Computed values

| Compound | Symmetry | Case | Method | Remark | Result | lab value |
|---|---|---|---|---|---|---|
| Y3HfRh4 | P4/mmm | - | DFT-r2SCAN | - | mean atomic volume 19.3 Å³ per atom | - |
| CaRuO$_4$ | Pbcn | (111) surface plane | DFT-r2SCAN | - | ionization energy 5.88 eV | - |
| Pt$_7$Au | Fm$\bar{3}$m | - | DFT-r2SCAN | - | density 20.86 g/cm3; signed distance to the hull of all other phases (positive above) 33 meV atom⁻¹; energy of cohesion 5.34 eV/atom; DOS at E$_F$ 1.45 per eV per atom | - |
| InSbSe | C2/m | - | r²SCAN+rVV10 | - | calculated isolated monolayer bandgap 0.00 eV | - |
| MnPt$_5$Ga | P4/mmm | - | DFT-r2SCAN | - | maximum local magnetic moment 4.04 Bohr magnetons; magnetization 0.46 T; absolute spin polarisation at the Fermi level 1 %; lowest energy among non-FM spin configurations, referenced to FM 8 meV per magnetic atom | - |
| NiCu$_4$Al$_5$ | C2/m | (20$\bar{1}$) surface plane, no spin | DFT-r2SCAN | - | γ$_{surf}$ 1.63 J m-2 | - |
| CoRu$_7$ | P$\bar{6}$m2 | - | DFT-r2SCAN | - | net magnetic moment μ 0.00 Bohr magnetons per atom | - |
| AgCdAlTe3 | Cm | (010) surface | band alignment (HSE06, as a correction to r²SCAN+rVV10) | - | HER driving force of conduction-band electrons at pH 7 from HSE06 0.24 eV; band-edge overpotential for oxygen evolution χ(O₂) at pH 7 (HSE06) -0.03 eV; lower of the HER and OER driving forces at pH 7 for the most stable facet (HSE06) -0.03 eV | - |
| GaCrTeO$_6$ | P4$_2$nm | - | r²SCAN+rVV10 | - | modulus of rigidity (G) 116 GPa; Young modulus 298 GPa | - |
| β-lead tellurite | - | neutral O vacancy, O-rich | r²SCAN+rVV10 | - | energy of formation 2.78 eV | - |
| La$_9$Al$_5$S$_{21}$ | P6$_3$ | - | DFT-HSE06 | - | density 4.19 g/cm3; signed distance to the hull of all other phases (positive above) -8 meV atom⁻¹ | - |
| Dy$_3$Hg$_4$Cd | P4/mmm | - | r²SCAN+rVV10 | 4f moments left out | net magnetic moment μ 0.00 Bohr magnetons per atom | - |
| Ca$_8$Ta$_{11}$AsO$_{38}$ | P2 | (101) surface plane | DFT-r2SCAN | - | γ$_{surf}$ 1.03 J m-2 | - |
| Pd$_3$Se$_4$ | R$\bar{3}$m | - | r²SCAN+rVV10 | - | mean atomic volume 19.5 Å³ per atom | - |
| Mg$_2$AgAl | Cmcm | (001) surface plane | DFT-r2SCAN | on (001), nearest to Ag and Mg | energy barrier for dissociating gaseous H$_2$ on the surface (r²SCAN) 0.697 eV; E$_{TS}$ for H$_2$ dissociation in r2SCAN 0.70 eV | - |
| Cu3ScSe3 | R-3 | - | r²SCAN+rVV10 | - | ΔH$_f$ -0.78 eV/atom | - |
| GaAl31C16Se8S8 | P1 | - | r²SCANh | - | mean atomic volume 15.8 Å³ per atom | - |
| wurtzite indium(III) arsenide | - | interstitial Fe atom | the study of a defect (r²SCAN+rVV10, against HSE06's band edges) | - | mid-gap defect formation energy in the most favourable chemical-potential limit 1.83 eV; interstitial E$_f$ at E$_F$ = E$_g$/2 (elemental chemical potential) 1.83 eV | - |
| AuHg$_4$I$_2$ | I4/mmm | - | r²SCAN+rVV10 | - | mean atomic volume 33.0 Å³ per atom | - |
| Tm$_6$NpO$_{12}$ | R$\bar{3}$ | - | DFT-r2SCAN | 4f moments left out; the magnetic order is undecided | net magnetic moment μ 0.05 Bohr magnetons per atom | - |
| chalcopyrite copper gallium disulfide | - | - | the study of doping limits (r²SCAN, against HSE06's band edges) | - | p-type pinning level E$_{pin}$ − E$_{VBM}$ -0.33 eV; upper limit of the Fermi level under n-type doping, measured down from the CBM 0.71 eV | - |
| Bi$_3$AsTe$_6$ | R3m | - | DFT-HSE06 | - | calculated minimum direct energy gap 0.85 eV; calculated E$_g$^SOC 0.14 eV; density 7.10 g/cm3; signed distance to the hull of all other phases (positive above) 30 meV atom⁻¹ | - |
| Ti$_{13}$O$_{22}$ | Cmce | (101) surface plane | DFT-r2SCAN | - | E$_{ad}$ of H using r²SCAN -0.12 eV | - |
| WSeS | P-3m1 | - | G₀W₀@r²SCAN (with r²SCAN's spin-orbit coupling added) | - | calculated lowest direct energy gap at the G0W0 level including spin–orbit interaction 1.85 eV; lowest direct bandgap relative to the fundamental bandgap (one-shot GW with spin-orbit interaction) 0.52 eV | - |
| chalcopyrite magnesium germanium phosphide | - | - | DFT-HSE06 | - | calculated minimum direct energy gap 2.07 eV; calculated E$_g$^SOC 2.07 eV | MgGeP2 (sphalerite, F-43m): band gap = 2.0 eV |
| Lu$_2$MgNi$_9$ | R3m | - | DFT-r2SCAN | - | B$_0$ 156 GPa | - |
| TmPd₆Bi | No. 225 | (110) surface | DFT-r2SCAN | - | work function φ 4.20 eV | - |
| Bi$_2$SnS$_4$ | R$\bar{3}$m | - | DFT-r2SCAN | - | mean atomic volume 26.6 Å³ per atom | - |
| CsAu$_2$Bi$_2$ | C2/m | (112) surface plane | r²SCAN+rVV10 | - | work function φ 3.62 eV | - |
| CsCu$_2$VSe$_4$ | Ama2 | - | r²SCANh | - | mean atomic volume 27.0 Å³ per atom | - |
| Y$_3$Cu$_2$Ga | Cmcm | - | DFT-r2SCAN | - | surface energy γ of the lowest-energy face in its most stable termination 0.91 J m-2; electron work function for the energetically most favorable surface orientation and termination 3.09 eV | - |
| Ta3Rh | Pm-3n | - | DFT-PBEsol | - | ΔH$_f$ -0.33 eV/atom | - |